First-principles data

With HSE06, we obtain for NbHfTaC3 (Imm2) a formation energy of -0.85 eV/atom.